Calculated properties

According to RPBE, H2O adsorbed on bare Ru(0001) (coverage 0.99 per nm², intact) has a shortest O(adsorbate)-Ru(surface) bond length of 2.40 angstrom.